| formula | space group | case | method | remark | result |
|---|---|---|---|---|---|
| Ta2VF12 | P-1 | (010) surface, ending in half a plane of F over Ta, half a plane of F and V | r2SCAN+U+rVV10 | - | sphere-integrated magnetic moment of the topmost vanadium atoms 2.25 μB |
| brownmillerite Ca₂MnGaO₅(110) surface | Ima2, orthorhombic | terminated by half a plane of Mn over CaO | r2SCAN | - | sphere-integrated magnetic moment of the topmost manganese atoms 3.55 μB |
| Sr₂MnGe₂O₇(101) surface | P-42₁m, tetragonal | terminated by O (out of GeO₂) over Sr, O, GeO (out of GeO₂) and O | r2SCAN+U | - | sphere-integrated magnetic moment of the topmost manganese atoms 3.93 μB |
| NdMn₂Si₂ (neodymium manganese silicide) | I4/mmm, tetragonal | (001) face, terminated by half a plane of Nd over Si | r2SCAN | 4f moments left out | sphere-integrated magnetic moment of the topmost manganese atoms 3.53 μB |